With r2SCAN meta-GGA, we obtain for an O vacancy with added NH near the interface of amorphous Al2O3 on β-Ga2O3(-201) (1.1 Å into the amorphous Al2O3 from interface 1) (remark: one site in one model; the passivant doesn't stay bonded at the defect; not checked against measurements) a binding energy (positive if bound) relative to a free NH radical (charge +1 before and after) of 5.45 eV.
Calculations on an O vacancy with added NH near the interface of nitrided SiO2 on the polar faces of 4H-SiC (0.9 Å into the amorphous SiO₂ from interface 1, the Si face, (0001), of 4H-SiC against nitrided SiO₂) with HSE06 hybrid DFT (remark: one site in one model; the passivant doesn't stay bonded at the defect; includes a wider rearrangement of the stack; its rebonding leaves an atom further out short of a bond; not checked against measurements) yield a binding energy (positive if bound) relative to a free NH radical (charge +2 before and after) of 7.75 eV, a binding energy (positive if bound) relative to a free NH radical (charge +1 before and after) of 7.19 eV and a binding energy (positive if bound) relative to a free NH radical (Fermi level at the VBM of 4H-SiC) of 7.75 eV.